First-principles data

Q: What does ωB97M-V/SMD//B3LYP-D4 with 12 explicit outer waters and a learned potential's vibrations give for the aqueous conversion of [Hf(C2H3O2)2(OH)2(H2O)2] (pentagonal bipyramidal, singlet, ligand bound by 3 carboxyl O) to [Hf(C2H3O2)2(OH)2(H2O)2] (octahedral, singlet, ligand bound by 2 carboxyl O) (ligand, in any protonation state: acetate) (remark: not checked against measurements; unsure by about 10 kJ/mol)?
A: The ΔG°(25 °C) is 10.0 kJ/mol.

Task: estimate the r2SCAN-D4/SMD//B3LYP-D4 with no outer waters result for the aqueous conversion of [Ti(C6H5O3)(OH)3(H2O)] (distorted octahedral, singlet, ligand bound by 1 carbonyl O and 1 phenolic O) to [Ti(C6H5O3)(OH)3] (trigonal bipyramidal, singlet, ligand bound by 1 carbonyl O and 1 phenolic O) (balanced by liquid water; ligand, in any protonation state: maltolate) (remark: not checked against measurements).
Answer: ΔG°(25 °C) 1.0 kJ/mol